Simulation summary

Cl6CsHTc (Cm, monoclinic)
functional: r2SCAN+rVV10
hole mass (along b): 2.2 m_e

Ag5LaTe4 (Immm, orthorhombic)
functional: r2SCAN+rVV10
hole mass (along a): 0.078 m_e
hole mass (along b): 0.76 m_e
hole mass (along c): 2.5 m_e

C8H14O2N2 (P-1, triclinic)
functional: r2SCAN+rVV10
hole mass (at 5° from [110]): 0.61 m_e
hole mass (at 11° from the normal to the ab plane): 4.0 m_e

I3V (C2/c, monoclinic)
functional: r2SCAN+U+rVV10
hole mass (along b): 1.1 m_e
hole mass (normal to the bc plane): 1.2 m_e
hole mass (along c): 1.4 m_e

Ac2CN2O2 (P-3m1, trigonal)
functional: DFT-r2SCAN
hole mass (in the ab plane): 13 m_e
hole mass (along c): 0.66 m_e

HfO(SO4) (C2/c)
functional: DFT-r2SCAN
hole mass (along [10−1]): 1.5 m_e

Ba2CaF6 (Immm)
functional: DFT-r2SCAN
hole mass (along b): 10 m_e
hole mass (along a): 20 m_e
hole mass (along c): 21 m_e

C10H12I2N2 (P-1, triclinic)
functional: r2SCAN+rVV10
hole mass (at 19° from the normal to the bc plane): 2.1 m_e
hole mass (at 16° from b): 23 m_e

GaLi3O5Si (Pna21, orthorhombic)
functional: DFT-r2SCAN
hole mass (along c): 5.3 m_e
hole mass (along a): 7.2 m_e
hole mass (along b): 44 m_e

Ni2FeNbO6 (R3)
functional: r2SCAN+U
hole mass (in the ab plane): 4.3 m_e
hole mass (along c): 41 m_e

GaC3H7S2 (P-1)
functional: r2SCAN+rVV10
hole mass (at 16° from a): 2.1 m_e
hole mass (at 16° from the normal to the ab plane): 4.9 m_e
hole mass (at 5° from b): 14 m_e

Rb2LiAsS4 (Fddd)
functional: r2SCAN+rVV10
hole mass (along a): 1.3 m_e
hole mass (along b): 1.8 m_e
hole mass (along c): 3.2 m_e

CsCdAuSe2 (Cmme)
functional: r2SCAN+rVV10
hole mass (along b): 0.57 m_e
hole mass (along c): 0.84 m_e
hole mass (along a): 1.1 m_e

ordered Cd0.75Zn0.25O (Pmn21, orthorhombic)
functional: DFT-r2SCAN
hole mass (along b): 1.5 m_e
hole mass (along a): 1.5 m_e
hole mass (along c): 2.6 m_e

CoO (R-3m, rhombohedral)
functional: r2SCAN+U
hole mass (in the ab plane): 2.9 m_e
hole mass (along c): 3.0 m_e

C7H10N2O6 (C2/c, monoclinic)
functional: r2SCAN+rVV10
hole mass (along a): 3.5 m_e
hole mass (along b): 7.0 m_e
hole mass (normal to the ab plane): 9.5 m_e

K2AcReN4 (I-4)
functional: DFT-r2SCAN
hole mass (in the ab plane): 2.4 m_e
hole mass (along c): 5.8 m_e

Tl2Cr2TeS6 (C2/m)
functional: DFT-r2SCAN
hole mass (at 9° from [101]): 0.33 m_e
hole mass (across that direction): 3.2 m_e

Fr4BrCl3 (Cmmm)
functional: r2SCAN+rVV10
hole mass (along a): 2.6 m_e
hole mass (along c): 2.6 m_e
hole mass (along b): 2.9 m_e

CrMn2O4 (C2/c, monoclinic)
functional: r2SCAN+U
hole mass (along b): 2.3 m_e
hole mass (at 9° from the normal to the ab plane): 2.5 m_e
hole mass (at 9° from a): 16 m_e

Se3SnU (P21/m, monoclinic)
functional: r2SCAN+rVV10
hole mass (at 13° from c): 0.51 m_e
hole mass (along b): 0.55 m_e
hole mass (at 13° from the normal to the bc plane): 1.2 m_e

In2S3 (R-3c)
functional: DFT-r2SCAN
hole mass (in the ab plane): 0.94 m_e
hole mass (along c): 1.1 m_e

Cs2F2H2Sr (I4/mmm, tetragonal)
functional: r2SCAN+rVV10
hole mass (in the ab plane): 1.2 m_e
hole mass (along c): 48 m_e

C13H10BrNO (P21, monoclinic)
functional: r2SCAN+rVV10
hole mass (along a): 1.4 m_e